## hexagonal Sc₂ZrO (10-10) [P6₃/mmc], 10.9 Å thick film
r2SCAN+D3(BJ) results
work function φ: 2.95 eV

## tetragonal GdTe₂ (100) [P4/nmm], 6.6 Å thick film
PBEsol results
work function φ: 4.34 eV

## LaPtAuSi₂, (100)-cut slab, with a thickness of about 11 Å, orientation given in the ordered crystal's own axes
r²SCAN results
work function φ: 4.13 eV

## monoclinic BaCaNi (010) [P2₁/m], 8.3 Å thick film
PBEsol results
work function φ: 2.52 eV

## CoCuSn4 [R-3m], (11-20) surface, 6.6 Å film
LDA results
work function φ: 4.61 eV

## cubic HfIr₂Zn (110) [Fm-3m], 11.0 Å thick film
r²SCAN results
work function φ: 4.62 eV

## V4InC2As [P-6m2], (11-20) surface, 7.6 Å film
r²SCAN results
work function φ: 4.12 eV

## MnFe2Pt2Ni [P4/mmm], (110) surface, 7.6 Å film
PBEsol results
remark: not the ground state
work function φ: 4.83 eV

## monoclinic CaAu₃Sn₃ (010) [P2₁/m], 7.0 Å thick film
r²SCAN results
work function φ: 4.14 eV

## trigonal CoPd (10-10) [P-3m1], 4.6 Å thick film
r²SCAN results
work function φ: 4.87 eV

## Zr2NbBi [P4/mmm], (110) surface, 7.8 Å film
r²SCAN results
work function φ: 4.05 eV

## tetragonal BaCaPt (101) [P4/nmm], 12.2 Å thick film
r2SCAN+SOC results
work function φ: 2.96 eV

## tetragonal CaRuCoSi₂ (100) [I-4m2], 12.0 Å thick film
BLYP results
work function φ: 3.86 eV

## orthorhombic SrMg₂Pt (001) [Cmcm], 8.1 Å thick film
r²SCAN results
work function φ: 3.19 eV

## TiMnAl2 [P4/mmm], (110) surface, 7.8 Å film
PBEsol results
remark: doubtful
work function φ: 4.33 eV

## ScRh4 [I4/m], (110) surface, 4.3 Å film
SCAN+rVV10 results
work function φ: 4.56 eV

## tetragonal Hf₂ZrNi (110) [P4/mmm], 8.9 Å thick film
r2SCAN+rVV10 results
work function φ: 3.90 eV

## hexagonal MgCu₃Ga₂ (10-10) [P6₃/mmc], 10.8 Å thick film
r2SCAN+rVV10 results
work function φ: 4.68 eV

## tetragonal La₅PtZn₄ (101) [P4/mmm], 14.5 Å thick film
HSE06 results
work function φ: 3.02 eV

## tetragonal RhNi₂Al₃ (101) [P4/mmm], 13.8 Å thick film
r2SCAN+rVV10 results
work function φ: 4.39 eV

## orthorhombic BaRh₂In₅ (010) [Immm], 7.8 Å thick film
PBEsol results
work function φ: 3.67 eV

## ZrPd2In, (110) film, about 9 Å thick
PBEsol results
work function φ: 4.02 eV

## tetragonal Hf₃Ti₂N₅ (001) [I4/mmm], 11.0 Å thick film
r2SCAN+SOC results
work function φ: 2.11 eV

## Ni₄ZnO₅, (001)-cut slab, thickness ≈ 7 Å, indexed as {110} in the underlying cubic cell
PBEsol+U results
remark: not the ground state; doubtful
work function φ: 3.92 eV

## hexagonal Au₂Ga₂Sb (0001) [P6₃/mmc], 6.4 Å thick film
LDA results
work function φ: 4.55 eV

## Ti₃V₂C₅, (010)-cut slab, roughly 8 Å in thickness, outermost Ti sites occupied by Zr
BLYP results
work function φ: 2.95 eV

## PtFeO₂, (11-20)-cut slab, approximately 8 Å thick, indexed in the ordered unit cell, with Ni on the outermost Fe sites
BEEF-vdW results
work function φ: 4.96 eV

## trigonal Sc₃RuPt₂ (10-10) [P-3m1], 7.9 Å thick film
r2SCAN+SOC results
work function φ: 3.57 eV

## GdSi, (010)-cut slab, ca. 8 Å thick
HSE06 results
work function φ: 3.24 eV

## hexagonal Zr₃CuAl₃Si₂ (10-10) [P-62m], 5.8 Å thick film
PBEsol results
work function φ: 3.54 eV

## monoclinic Au₈CuGe₂ (010) [C2/m], 5.3 Å thick film
HISS results
work function φ: 4.94 eV

## Mg₂NiGa₃, (010)-cut slab, approximately 8 Å thick, indexed in the ordered unit cell, with Li on the outermost Mg sites
PBEsol results
work function φ: 3.46 eV